Computed values

Compound & Symmetry & Functional & Result \\
\hline
TiRh₆In₅ & No. 65 & DFT-r2SCAN & volume-normalised absorption cross-section of a small spherical particle in water over 400–700 nm 14 μm²/μm³; volume-normalised absorption cross-section of a small spherical particle in water over 700–1350 nm 4.8 μm²/μm³ \\
Ca₂NiB₁₀ & No. 55 & DFT-r2SCAN & principal component of the electric field gradient at the calcium site 1.13 ×10²¹ V/m²; (Vxx − Vyy)/Vzz at the Ca site 0.52; Ca quadrupolar coupling constant CQ (absolute value) 1.11 MHz; frequency of the uppermost Ca NQR line 0.232 MHz; principal component of the electric field gradient at the nickel site 7.24 ×10²¹ V/m²; (Vxx − Vyy)/Vzz at the Ni site 0.18 \\
cadmium hydrazinium sulfate (Cd(N₂H₅)₂(SO₄)₂) & No. 2 & r²SCAN+rVV10 & ΔEf -0.89 eV atom⁻¹ \\
Ti₄Al₂CO & No. 164 & DFT-r2SCAN & closest Ti–C contact distance 2.08 Å; closest Ti–O contact distance 2.13 Å; closest Ti–Al contact distance 2.78 Å \\